DFT results

Q: What does r2SCAN give for Ta4SnB4 [Immm, orthorhombic]?
A: The V/N is 12.8 A^3/atom.

Task: estimate the r²SCAN+rVV10 result for CuAsO2 [Pbcm, orthorhombic].
Answer: shear modulus of elasticity 20 GPa and Young's modulus (Y) 49 GPa

Task: estimate the r²SCAN+rVV10 result for the (001) CsIr4Al3Sb surface [P4/nmm, tetragonal].
Answer: work function 1.92 eV

Q: What does HSE06 give for Cd5ZnO6 [C2/m, monoclinic]?
A: The formation enthalpy is -1.07 eV per atom.

Q: What does r2SCAN give for the (21-31) Zr6Pd16Si7 surface [R3m, rhombohedral]?
A: The γ_surf is 1.65 J/m².

Q: What does r2SCAN give for ScNi4Si [Cccm]?
A: The bulk modulus B0 is 184 GPa.

Task: estimate the r2SCAN result for ScTaC [F-43m, cubic].
Answer: V/N 15.2 A^3/atom

Q: What does r2SCAN give for Ir3Pt19Cu2Si12 [P-42m, tetragonal]?
A: The ρ_calc is 14.43 g/cm^3, the decomposition energy (negative if stable) is 20 meV per atom, the E_coh per atom is 6.08 eV per atom and the Fermi-level density of states is 0.24 per eV per atom.

Task: estimate the r2SCAN result for ScNiPd4Pt8 [P-1].
Answer: ρ_calc 16.38 g/cm^3, decomposition energy (negative if stable) 67 meV per atom, E_coh per atom 5.34 eV per atom and Fermi-level density of states 1.00 per eV per atom

Task: estimate the HSE06 result for ordered W0.5Mo0.5O3 [P2_1/m, monoclinic].
Answer: calculated Eg 0.00 eV

Task: estimate the PBEsol result for Sn3WO6 [C2/c].
Answer: total magnetic moment per atom 0.00 μ_B/atom

Q: What does r²SCAN+U give for Ba2Sr3V3O13 [P-3, trigonal]?
A: The shear modulus of elasticity is 34 GPa and the Young's modulus (Y) is 88 GPa.